Sc in place of one Co atom 1.9 Å below the ferromagnetic Co(0001) surface by BEEF-vdW on rescaled rev-vdW-DF2 geometries (remark: the same calculation in rev-vdW-DF2 missed its lab check on pure metals) → substitution energy ΔE_sub (Sc source: solid Sc, Co sink: bulk ferromagnetic Co) 0.06 eV, segregation energy ΔE_seg referenced to a like site 4.0 Å beneath the surface (negative values favour this site) -0.06 eV
reconstructed fluorinated wurtzite ZnO(101̄0) surface bearing F, after replacement of 0.7 O atoms per nm² with 2 F each, 1.34 nm² cell by RPBE//r2SCAN+rVV10 → ΔV_vac relative to the unmodified surface, referenced to the bulk-like potential in the slab interior 0.02 eV
MoSi₂ in I4/mmm, no. 139, Cr-on-Si substitution (Cr_Si) by PBEsol on r2SCAN geometries (remark: not checked against measurements; may not be converged with the cell's size) → dissolution energy of Cr with elemental bulk Cr and Si as reference states 2.77 eV
amorphous In-Ga-O with In:Ga = 2:1, Ga atom (bonded to 4 O at 1.80 to 1.88 Å), defect-free, quenched sample 3 by DFT-r2SCAN (remark: such values missed their lab check; a learned potential made the glass) → NQCC C_Q for Ga-71 22.2 MHz, quadrupolar asymmetry parameter ηQ 0.65
Al(Me-amd)(C₂H₅)* on Al-terminated Ni₂Al₃(101̄1), Me-amd: N,N'-dimethylacetamidinate by RPBE//rev-vdW-DF2 (remark: the same calculation in rev-vdW-DF2 missed its lab check) → formation energy taking Al(s), CH₄(g), NH₃(g) and H₂(g) as the reference states 5.17 eV
missing oxygen atom with 2 added hydrogen atoms near the interface of o-Hf₀.₅Zr₀.₅O₂(100) on a-Al₂O₃, 0.7 Å into the amorphous Al2O3 from interface 1 by DFT-HSE06 (remark: one site in one model; a lower structure may be missing; not checked against measurements) → ΔE_pass vs. H₂ molecules (exothermic < 0), EF at midgap of o-Hf₀.₅Zr₀.₅O₂ -0.04 eV
alpha-Al₂O₃ in R3̄c, no. 167, Al self-interstitial (Alᵢ), net spin 0 μB at charge -1 and 1 μB at charge -2, in a metastable form at charge -1 by DD-r2SCAN → mass-weighted structural difference ΔQ = (Σ mi ΔR_i²)^½ between charge states -1 and -2 2.99 amu^½ Å, max. atomic displacement, -1/-2 0.32 angstrom
ZnInGaO4 in R3m, Na on Zn's site, ordered model, charge -1 by PBEsol (partly with r2SCAN force constants) + T-matrix (remark: not checked against measurements; the defect's scattering is probably a little low; a charged defect's resonance can depend on the cell's size; the change in the bonds probably reaches beyond the atoms calculated; the real, disordered material conducts heat much less well) → lowest resonant phonon-scattering frequency, sharp or broad, from the scattering phase shifts 4.7 THz
amorphous phase of In-Ga-Zn-O with 1:2:1 cation stoichiometry, In atom (with a share of the trapped electrons; neighbours O at 2.14, 2.25, 2.35, 2.54 and 2.54 Å; nearest metal Ga at 2.70 Å; 3.58 Å from the defect) at interstitial H (charge -1; as a hydroxyl; nearest metals Zn at 2.5 Å, Zn at 2.5 Å, Ga at 2.6 Å, Ga at 2.6 Å and Ga at 2.9 Å) by DFT-r2SCAN (remark: such values missed their lab check, which had only other elements; a learned potential made the glass; metals trap two of the electrons, and in HSE06 such forms are almost never as stable as charge +1; includes a lasting rearrangement of the glass) → quadrupole coupling constant C_Q of ¹¹⁵In -457 MHz, quadrupolar asymmetry parameter ηQ 0.16
amorphous phase of In-Ga-Zn-O with 3:1:1 cation stoichiometry, In atom (bonded to 5 O; 3.51 Å from the defect) at an O vacancy holding one H (charge -1; as H on metal; the missing O was bonded to 2 In and 2 Zn; nearest metals Zn at 1.7 Å, In at 2.2 Å, Zn at 2.3 Å, In at 2.6 Å and Zn at 3.7 Å) by LAK on r2SCAN geometries (remark: such values missed their lab check, which had only other elements; a learned potential made the glass; it may ionize in a larger cell; metals trap two of the electrons, and in HSE06 such forms are almost never as stable as charge +1) → quadrupole coupling constant C_Q of ¹¹⁵In 213 MHz
gaseous TaEtCl4, name: tetrachloro(ethyl)tantalum by G0W0@ωB97X-D3(BJ)//ωB97X-D3(BJ) (remark: not checked against measurements) → negative of the energy of occupied level 7 relative to vacuum, counted from the highest, degenerate levels grouped 13.0 eV, negative of the energy of occupied level 8 relative to vacuum, counted from the highest, degenerate levels grouped 13.4 eV, negative of the energy of occupied level 9 relative to vacuum, counted from the highest, degenerate levels grouped 13.4 eV, negative of the energy of occupied level 10 relative to vacuum, counted from the highest, degenerate levels grouped 13.8 eV, negative of the energy of occupied level 11 relative to vacuum, counted from the highest, degenerate levels grouped 13.8 eV, negative of the energy of occupied level 12 relative to vacuum, counted from the highest, degenerate levels grouped 14.1 eV
Al₃Cu₂ in P3̄m1, no. 164, suspended (112̄0)-oriented film, 0.61 nm in thickness,, 3 atomic layers by RPBE on rescaled r2SCAN geometries → density of states at the Fermi level 0.293 states/(eV atom)
adsorbate-free TiN(100), ordered monolayer of the carboxylic acid C7HF5O2 (R-COOH → RCOO* + ½ H2, R = pentafluorophenyl), 2.8 molecules per nm², 1 per cell by BEEF-vdW on rev-vdW-DF2 geometries (remark: not checked against measurements) → reaction energy per molecule relative to the uncoated surface and gas-phase molecules (negative = favorable) -2.42 eV, work function of the bare surface 3.15 eV
the reaction Ta(CH3O)3(NH2)* + H* → Ta(CH3O)2(NH2)* + CH3OH* on N-terminated ε-TaN(10-11) by rev-vdW-DF2 (remark: this method puts whole depositions too far uphill) → ΔrE for separately adsorbed species 1.53 eV
beta-Ga₂O₃ in C2/m, no. 12, Be-on-Ga substitution (Be_Ga), on the Ga site with 4 O neighbours at a mean 1.84 Å, net spin 2 μB at charge +1 and 1 μB at charge 0 by DFT-HSE06 (remark: the same atoms are lower as another defect; such values missed their lab check) → effective vibrational energy ħΩ of the charge +1 state along the +1/0 configuration coordinate 35 meV, reorganization energy in charge state 0, from the optimized geometry of charge state +1 1.30 eV, HR factor, q = 0, starting at the q = +1 geometry 30, effective vibrational energy ħΩ of the charge 0 state along the +1/0 configuration coordinate 38 meV, full width at half maximum of the emission band at 0 K for electron capture at charge +1 0.53 eV
Rh(Me-amd)(CO)2 adsorbed on Rh(111) precovered with 10.2 O per nm², 1.57 nm² cell, Me-amd: N,N'-dimethylacetamidinate by RPBE//rev-vdW-DF2 (remark: the same calculation in rev-vdW-DF2 missed its lab check on clean surfaces) → adsorption energy ΔE_ads (exothermic negative) 1.14 eV
bare Mo(110), band of the rock of CH3 bonded to three Mo (mixed with the symmetric Mo-C stretch of CH3 bonded to three Mo; the lower in wavenumber of 2 such; one mode per cell) at the reacting site before the step Me* → CH2* + H* (earlier: Me is adsorbed alone), 1.1 nm² cell by r2SCAN+rVV10 → portion of the band attributable to the stated motion 72 %
Ge(100)-(2×1), with one OH and one H on each dimer, and every OH on the same side of the row, Ti atom (in C6H18N3Ti; bonded to 3 N, and to O of the surface) of the adsorbed product of the step O-H* + Ti(NMe2)4 → O-Ti(NMe2)3* + HNMe2, coverage 0.78 per nm² by HSE06 ΔSCF on r2SCAN+rVV10 geometries (remark: not checked against measurements; the product may have lower forms; less sure, as electrons probably drifted into a level that the hole pulls down; less sure for a transition metal in a compound) → core-level Ti 2p3/2 binding-energy shift (relative to Ti bonded to 4 N in gaseous Ti(NMe2)4) -0.18 eV
gas-phase proton-transfer reaction Ir(CH₃O)₂F₄ + CH₃OH → Ir(CH₃O)₃F₃ + HF by r2SCAN-D4//ωB97X-D3(BJ) (remark: the same calculation in ωB97M-V missed its lab check on activation energies; strong spin-orbit coupling is left out) → transition-state enthalpy relative to the free reactants at 298 K for the quartet pathway 158.0 kJ mol⁻¹
bare Al(111), C atom (in C3H9Pt; bonded to 3 H and Pt; C-Pt 2.13 Å; one of 2 alike) of reacted Pt(MeCp)Me3 (split into C3H9Pt (on Al) and C6H7 (on Al)), coverage 0.91 per nm² by r2SCAN+rVV10 (remark: other products may be lower) → d_C-H 1.09 angstrom, vertical distance above the highest heavy atom of the adsorbate-free surface 2.4 angstrom
gaseous Fe(C2Me2)(CO)4, name: (2-butyne)tetracarbonyliron by binary-encounter-Bethe (BEB) theory on G0W0 levels//ωB97X-D3(BJ) (remark: not checked against measurements) → total electron impact ionisation cross-section at 8 eV 0.0227 Å², total electron impact ionisation cross-section at 10 eV 0.628 Å², total electron impact ionisation cross-section at 12 eV 1.56 Å², total electron impact ionisation cross-section at 15 eV 2.96 Å², total electron impact ionisation cross-section at 20 eV 7.79 Å², total electron impact ionisation cross-section at 30 eV 15.9 Å²
amorphous phase of Ru₇₂Si₁₈O₁₀, melt-quenched by DFT-PBEsol (remark: its elements have begun to separate, so it may depend on the cell's size; a learned potential made the glass) → density d 9.99 g/cc
amorphous In-Zn oxide (In:Zn = 2:1), O atom (bonded to 3 In at 2.10 to 2.15 Å), defect-free, quenched sample 5 by DFT-r2SCAN (remark: such values missed their lab check; a learned potential made the glass) → ¹⁷O quadrupole coupling constant (C_Q) 3.25 MHz, quadrupolar asymmetry parameter ηQ 0.48
one calcium atom on free-standing monolayer 1H-MoSe₂ with a vacancy of one molybdenum and all its six selenium neighbours by rev-vdW-DF2 on r2SCAN+rVV10 geometries (remark: not checked against measurements; the empty opening is metastable; assumes that the spin changes freely; leaving the opening costs more) → ΔE‡ for passage through the sheet, relative to the landing site 0.21 eV
NH₂-, OH- and NH-terminated amorphous Si₂N₂O (1.7, 3.4 and 3.4 per nm², respectively), O atom (in HO2; bonded to O, and to Si of the surface) of the adsorbed product of the step NH2* + H2O2 → OOH* + NH3, coverage 0.85 per nm² by r2SCAN ΔSCF on r2SCAN+rVV10 geometries (remark: its lab check passed, but had no case like this; one small patch, and a learned potential made the glass; the surface is metastable, as it has a lower form; the product may have lower forms; less sure, as electrons probably drifted into a level that the hole pulls down) → O 1s binding energy (referenced to the vacuum level of the adsorbate-free surface, calibrated to one measured line) 538.31 eV, binding energy offset of the oxygen 1s photoemission peak from the substrate's own peak 1.96 eV, final-state contribution to the O 1s core-level shift relative to the substrate peak 0.50 eV
alpha-quartz SiO₂ in P3₂21, no. 154, Hf–N defect pair (Hf_Si–N_O), charge +1, spin 1, about C1 symmetry, nucleus: Si with 3 O at 1.59 to 1.60 Å and 1 N at 1.81 Å, 1.81 Å from the atom with the most spin by r2SCAN on HSE06 geometries (remark: the isotropic part lacks core polarization) → isotropic part of the ²⁹Si hyperfine tensor 32.2 MHz, anisotropic ²⁹Si hyperfine constant b (A∥ = a + 2b) -0.85 MHz
ordered Ga₀.₇₅Al₀.₂₅P in P4̄3m, no. 215, Re-on-Al substitution (Re_Al), an ordered alloy by DD-RSH-CAM → lowest stable charge state -1 e
ferroelectric Pca2_1 Hf₀.₅Zr₀.₅O₂(001) film sandwiched between O-terminated RuO₂(100) electrodes under short-circuit conditions, 8 cation planes thick, ordered alloy, rutile RuO2 strained to fit the film, abrupt single-domain model, polarization counted from cubic fluorite, with 1 O added for each outermost cation at its top interface, polarized away from the top interface by PBEsol with a finer k-mesh on r2SCAN+rVV10 geometries (remark: the same calculation in HSE06 missed its lab check; sensitive to spin) → n-type Schottky barrier with polarisation pointing away from the interface 3.40 eV, electron injection barrier at the electrode to which the polarization points 1.74 eV, Φp (P pointing away from the interface) 0.64 eV, hole injection barrier at the electrode to which the polarization points 2.30 eV
gas-phase ligand exchange between RuHCl₃ and AlH₃ to form RuH₂Cl₂ and AlH₂Cl by collision theory for hard spheres 5 Å across (remark: not checked against measurements; no saddle was found, and the real rate may be far lower; needs a change of spin, so may be far slower; the pair may be trapped as a complex) → common logarithm of an upper bound on the second-order rate constant in cm³/molecule/s (100 °C, singlet reaction path, infinite-pressure limit) -9.4, common logarithm of an upper bound on the second-order rate constant in cm³/molecule/s (200 °C, singlet reaction path, infinite-pressure limit) -9.3, common logarithm of an upper bound on the second-order rate constant in cm³/molecule/s (300 °C, singlet reaction path, infinite-pressure limit) -9.3, common logarithm of an upper bound on the second-order rate constant in cm³/molecule/s (400 °C, singlet reaction path, infinite-pressure limit) -9.2
4H-SiC in P63mc, Os on Si's site, 4H polytype, charge +1, spin 1/2, on the quasi-cubic site of Si, about Cs symmetry, nucleus: C with 3 Si at 1.90 Å and 1 Os at 1.97 Å, 1.97 Å from the atom with the most spin by DD-PBE0 on HSE06 geometries → isotropic ¹³C hyperfine coupling constant -8.82 MHz, dipolar ¹³C hyperfine coupling constant T (A∥ = a_iso + 2T) 3.46 MHz, N↑ − N↓ in the atom's Voronoi cell 0.028 electrons
NbC in Fm3̄m, no. 225, Os diffusing by the vacancy mechanism, on Nb's site, paired with a vacancy of Nb by DFT-r2SCAN (remark: not checked against measurements; activation energies built on it missed their lab check) → 3D migration barrier 4.24 eV, maximum saddle-point energy of the dopant-moving jumps, with the lowest dopant–vacancy pair as zero 2.95 eV
polar Pca2₁ phase of HfO₂ with 3.12 cat.% Sr and 3.12 cat.% Mo, stress-free, one quasi-random Hf30SrMoO64 cell, uniform polarization reversal with the polar and spacer layers swapping roles by HSE06 on r2SCAN+rVV10 geometries (remark: not checked against measurements; may be too low, as this method's own top may lie elsewhere; another path to the same state is lower) → energy barrier to polarisation reversal, ΔEb 27.3 meV per formula unit